DFT results

[WC] trigonal lithium hexafluorohafnate(11-20) surface (P-31m), 7.5 Å film (remark: doubtful: it includes the strain energy of another functional's geometry): γ_surf = 1.1 J m-2
[PET-OMat-S (machine-learned potential)] hexagonal iron monoantimonide(11-20) surface (P63/mmc), 4.0 Å film: γ_surf = 0.9 J m-2
[GGA-PBEsol] monoclinic TaTiGe2Si2(100) surface (C2), 8.5 Å film: γ_surf = 1.9 J m-2
[WC] zinc-blende BP (F-43m), (110) surface, 8.0 Å film (remark: doubtful: it includes the strain energy of another functional's geometry): γ_surf = 2.2 J m-2
[GGA-PBEsol] full-Heusler AlFe2Nb(110) surface (Fm-3m), 8.4 Å film (remark: doubtful: it includes the strain energy of another functional's geometry): γ_surf = 2.9 J m-2
[r2SCAN meta-GGA] In4P2AsSb (Cm), (010) surface, 10.9 Å film (remark: doubtful: it includes the strain energy of another functional's geometry): γ_surf = 0.6 J m-2
[r2SCAN meta-GGA] monoclinic In2Ni3Sb2(001) surface (C2/m), 14.9 Å film: γ_surf = 0.7 J m-2
[GGA-PBEsol] beta-cobalt aluminide(110) surface, 8.0 Å film: γ_surf = 2.4 J m-2